[r²SCAN and r²SCAN+rVV10] ZnTe (P6422) (remark: signs depend on the cell's orientation): electro-optic coefficient r41 = 0.38 pm/V